With HSE, we obtain for Tl6OSe2 (C2/m) a calculated VBM–CBM gap of 0.11 eV.